{"compound": "Cu2MnSbS4", "space_group": "I-42m", "system": "V_{Mn}^0, periodic cell with 32 atoms", "method": "r²SCAN", "electronic density of states near the Fermi level (within about 0.4 eV) [states/eV per atom]": 0.234, "spin polarisation of the electronic states near the Fermi level [%]": 8.44, "total spin moment ms of the cell [μB]": 13.44, "largest on-site spin moment [μB]": 4.302}